Simulation summary

B2GP-PLYP-D3(BJ)//ωB97X-D3(BJ) run on AlF(OH) → Al(OH) + F (gas phase) (remark: not checked against measurements) finished: bond dissociation energy at 0 K = 4.64 eV